First-principles data

Calculations on [AlF(H2O)5]²⁺(aq) ⇌ [AlF(OH)(H2O)4]⁺(aq) + H⁺(aq) with DLPNO-CCSD(T)/CBS//B3LYP-D4 plus ωB97M-V/SMD solvation with no outer waters and a literature proton hydration energy (remark: the same calculation in ωB97M-V/SMD missed its lab check; the method's mean absolute error on like measurements is 4.4 log units) yield a pKa at 25 °C of 0.8. Calculations on the equilibrium [Si(C2H4NO2)(OH)4]⁻(aq) + H2O ⇌ [Si(C2H4NO2)(OH)5]²⁻(aq) + H⁺(aq) (ligand, in any protonation state: glycinate) with DLPNO-CCSD(T)/CBS//B3LYP-D4 plus ωB97M-V/SMD solvation with no outer waters and a literature proton hydration energy (remark: the same calculation in ωB97M-V/SMD missed its lab check; the method's mean absolute error on like measurements is 4.4 log units) yield a pKa at 25 °C of 25.2. Calculations on the reaction [Ru(NH3)(H2O)5]³⁺ ⇌ [Ru(NH3)(OH)(H2O)4]²⁺ + H⁺ in aqueous solution with PBE0-D3(BJ)/SMD//B3LYP-D4 with 12 explicit outer waters (remark: the same calculation in ωB97M-V/SMD missed its lab check; the method's mean absolute error on like measurements is 2.2 log units) yield a pKa at 25 °C of 2.4. Calculations on the dissociation equilibrium [Zr(OH)2(H2O)6]²⁺ ⇄ H⁺ + [Zr(OH)3(H2O)3]⁺ + 2 H2O in aqueous medium with r2SCAN-D4/SMD//B3LYP-D4 with no outer waters and a literature proton hydration energy (remark: the same calculation in ωB97M-V/SMD missed its lab check; the method's mean absolute error on like measurements is 4.0 log units) yield a pKa at 25 °C of -3.5. With PBE0-D3(BJ)/SMD//B3LYP-D4 with 12 explicit outer waters, we obtain for the aqueous-phase deprotonation [Cu(C2H7NO)(H2O)4]²⁺ → [Cu(C2H7NO)(OH)(H2O)2]⁺ + H⁺ + H2O (ligand, in any protonation state: ethanolamine) (remark: the same calculation in ωB97M-V/SMD missed its lab check; the method's mean absolute error on like measurements is 2.2 log units) a pKa at 25 °C of 4.2. With PBE0-D3(BJ)/SMD//B3LYP-D4 with 12 explicit outer waters, we obtain for the aqueous equilibrium [NbO(H3SiO4)(OH)2(H2O)2] ⇌ [NbO(H3SiO4)(OH)3(H2O)]⁻ + H⁺ (ligand, in any protonation state: silicate) (remark: the same calculation in ωB97M-V/SMD missed its lab check; the method's mean absolute error on like measurements is 2.2 log units) a pKa at 25 °C of 5.6. Calculations on the aqueous equilibrium C4H7NO4 ⇌ C4H6NO4⁻ + H⁺ (ligand, in any protonation state: iminodiacetate) with r2SCAN-D4/SMD//B3LYP-D4 with no outer waters and a literature proton hydration energy (remark: the same calculation in ωB97M-V/SMD missed its lab check; the method's mean absolute error on like measurements is 3.4 log units) yield a pKa at 25 °C of 3.2. Calculations on H⁺ release from aqueous [Fe(C2H7O7P2)(OH)(H2O)4]⁺ with elimination of H2O to form dissolved [Fe(C2H6O7P2)(OH)(H2O)3] (ligand, in any protonation state: 1-hydroxyethane-1,1-diphosphonate) with ωB97M-V/SMD//B3LYP-D4 with no outer waters and a literature proton hydration energy (remark: this method missed its lab check; the method's mean absolute error on like measurements is 4.1 log units) yield a pKa at 25 °C of -4.8 and a standard Gibbs energy of reaction at 25 °C of -27.2 kJ/mol. With ωB97M-V/C-PCM//B3LYP-D4 with no outer waters and a literature proton hydration energy, we obtain for the acid dissociation C7H5O3⁻ ⇌ C7H4O3²⁻ + H⁺ in aqueous solution (ligand, in any protonation state: salicylate) (remark: the same calculation in ωB97M-V/SMD missed its lab check) a pKa at 25 °C of 24.8. With ωB97M-V/SMD//B3LYP-D4 with 12 explicit outer waters plus a DLPNO-CCSD(T) correction found without them, we obtain for the ionization of aqueous C6H6O2 to C6H5O2⁻ and H⁺ (ligand, in any protonation state: catecholate) (remark: the method's mean absolute error on like measurements is 1.0 log units) a pKa at 25 °C of 9.8. Calculations on the aqueous equilibrium [Ca(OH)(H2O)6]⁺ + H2O ⇌ [Ca(OH)2(H2O)6] + H⁺ with LC-ωPBE-D3(BJ)/SMD//B3LYP-D4 with no outer waters and a literature proton hydration energy (remark: the same calculation in ωB97M-V/SMD missed its lab check; the method's mean absolute error on like measurements is 4.1 log units) yield a pKa at 25 °C of 18.8. With r2SCAN-D4/SMD//B3LYP-D4 with 12 explicit outer waters, we obtain for [Co(NH3)2(H2O)4]²⁺(aq) ⇌ [Co(NH3)2(OH)(H2O)3]⁺(aq) + H⁺(aq) (remark: the same calculation in ωB97M-V/SMD missed its lab check; the method's mean absolute error on like measurements is 2.6 log units) a pKa at 25 °C of 6.4.